Computed values

- GaAlAs2 (11-20) surface (space group No. 156), slab thickness = 4.0 Å: WC (remark: doubtful: it includes the strain energy of another functional's geometry) surface energy per unit area 0.62 J/m2
- Si3C2Ge (space group I-4m2), (100) surface, 4.9 Å film: revPBE+D3(BJ) (remark: doubtful: it includes the strain energy of another functional's geometry) surface energy per unit area 1.91 J/m2
- VO2(R), (001) surface, slab thickness = 4.2 Å: DFT-PBEsol surface energy per unit area 1.65 J/m2
- Hg2P3Cl (001) surface (space group No. 15), slab thickness = 11.2 Å: PBE+D3 (remark: doubtful: it includes the strain energy of another functional's geometry) surface energy per unit area 0.77 J/m2
- NbN (110) surface (space group No. 109), slab thickness = 4.1 Å: DFT-PBE (remark: doubtful: it includes the strain energy of another functional's geometry) surface energy per unit area 2.65 J/m2
- TiMoN2 (10-10) surface (space group No. 164), slab thickness = 9.7 Å: rVV10 (remark: doubtful: it includes the strain energy of another functional's geometry) surface energy per unit area 2.26 J/m2
- LaYO3 (010) surface (space group No. 11), slab thickness = 3.7 Å: DFT (LDA) surface energy per unit area 1.19 J/m2
- RbPb2AsBr2 (11-20) surface (space group No. 187), slab thickness = 8.6 Å: DFT (LDA) (remark: doubtful: it includes the strain energy of another functional's geometry) surface energy per unit area 0.34 J/m2
- CuIn2PS2 (100) surface (space group No. 119), slab thickness = 4.0 Å: PET-OMat-S (machine-learned potential) surface energy per unit area 0.37 J/m2
- SnSiO4 (010) surface (space group No. 65), slab thickness = 12.7 Å: rigid-ion Morse (force field) surface energy per unit area 1.94 J/m2
- CdZnTe2 (space group P3m1), (11-20) surface, 6.8 Å film: PET-OMAD-S+D3(BJ) (machine-learned potential) surface energy per unit area 0.48 J/m2
- GdB12 (001) surface (space group No. 225), slab thickness = 11.2 Å: SevenNet-0 (machine-learned potential) surface energy per unit area 2.52 J/m2
- pyrite-type SnO2 (001) surface, slab thickness = 5.1 Å: rigid-ion Morse (force field) surface energy per unit area 2.15 J/m2
- B2NP (11-20) surface (space group No. 160), slab thickness = 8.7 Å: optB88-vdW (remark: doubtful: it includes the strain energy of another functional's geometry) surface energy per unit area 0.69 J/m2
- In2GaN3 (11-20) surface (space group No. 156), slab thickness = 6.8 Å: PBE+D3(BJ) (remark: doubtful: it includes the strain energy of another functional's geometry) surface energy per unit area 1.55 J/m2
- WMo2 (010) surface (space group No. 69), slab thickness = 6.7 Å: DFT-PBEsol surface energy per unit area 3.32 J/m2
- rock-salt PbTe (001) surface (space group No. 225), slab thickness = 9.6 Å: DFT (LDA) (remark: doubtful: it includes the strain energy of another functional's geometry) surface energy per unit area 0.37 J/m2
- BaCd2P2 (10-11) surface (space group No. 164), slab thickness = 10.3 Å: PBE+D4 (remark: doubtful: it includes the strain energy of another functional's geometry) surface energy per unit area 0.53 J/m2
- PdSn4 (001) surface (space group No. 68), slab thickness = 6.5 Å: DFT-r2SCAN (remark: doubtful: it includes the strain energy of another functional's geometry) surface energy per unit area 0.60 J/m2
- Nb2AsP (100) surface (space group No. 25), slab thickness = 15.2 Å: DFT-PBE (remark: doubtful: it includes the strain energy of another functional's geometry) surface energy per unit area 2.27 J/m2
- Sr2ZrSnO6 (space group P4/mbm), (100) surface, 11.6 Å film: DFT-PBE surface energy per unit area 1.01 J/m2
- MgCdZn2O4 (space group Amm2), (010) surface, 11.8 Å film: DFT-PBEsol surface energy per unit area 2.44 J/m2
- InGaBi2 (001) surface (space group No. 137), slab thickness = 14.8 Å: SevenNet-l3i5 (machine-learned potential) surface energy per unit area 0.12 J/m2
- FeNiB2 (010) surface (space group No. 26), slab thickness = 7.8 Å: DFT-r2SCAN (remark: doubtful: it includes the strain energy of another functional's geometry) surface energy per unit area 2.94 J/m2
- PtSb2 (10-10) surface (space group No. 164), slab thickness = 10.4 Å: optB88-vdW (remark: doubtful: it includes the strain energy of another functional's geometry) surface energy per unit area 0.81 J/m2
- Cu3Au-type HfRh3 (111) surface, slab thickness = 6.8 Å: DFT-PBE surface energy per unit area 2.14 J/m2
- InBP2 (11-20) surface (space group No. 160), slab thickness = 3.7 Å: PW91 (remark: doubtful: it includes the strain energy of another functional's geometry) surface energy per unit area 0.10 J/m2
- anduoite (RuAs2), (010) surface, slab thickness = 9.3 Å: DFT-r2SCAN surface energy per unit area 1.45 J/m2
- GaAl4Sb5 (space group Imm2), (100) surface, 6.5 Å film: PBE+D3(BJ) (remark: doubtful: it includes the strain energy of another functional's geometry) surface energy per unit area 0.80 J/m2
- GaAlO3 (11-20) surface (space group No. 161), slab thickness = 9.8 Å: PBE+D3(BJ) (remark: doubtful: it includes the strain energy of another functional's geometry) surface energy per unit area 2.00 J/m2
- GaAlN2 (11-20) surface (space group No. 156), slab thickness = 4.8 Å: PET-OMAD-S (machine-learned potential) surface energy per unit area 2.14 J/m2
- Ti2NbN3 (010) surface (space group No. 71), slab thickness = 4.3 Å: DFT-PBE surface energy per unit area 1.24 J/m2